| compound | space group | system | method | bulk modulus [GPa] |
|---|---|---|---|---|
| Co3NiCu2 | P4mm | - | PET-OMat-S (machine-learned potential) | 170 |
| BaIn2O4 | I4/mmm | - | r²SCAN+D3(BJ) | 118 |
| CuAl5 | P-3m1 | - | MACE-MPA-0 (machine-learned potential) | 86 |
| CsSbH | C2/m | - | PBEsol | 10 |
| HfTiV2N4 | Pmm2 | - | GFN1-xTB (tight binding) | 214 |
| Ta4Sb2AsP | P-3m1 | on the lattice of Hf4Sb2AsP | r2SCAN | 94 |
| In5GaAs4Sb2 | P3m1 | - | PET-OMAD-S (machine-learned potential) | 49 |
| Al3PAs2 | I-4m2 | - | PBEsol | 77 |